Computed values

## slab model of the antipolar orthorhombic Pbca ZrO₂ (001) surface (free-standing, 6 cation layers), indexing cell: 10.1 × 5.3 × 5.1 Å, surfaces: bare, defects per 53 Å² cell: 2 Y_Zr and 1 V_O, dopant position: outermost cation layer
r²SCAN+rVV10 results
remark: this method missed its lab check; includes a lasting rearrangement of the host; the doped film is only metastable with the dopants in the middle; includes a rearrangement of a face with the dopants in the middle
segregation energy from the film's middle (negative if favorable): -0.602 eV per Y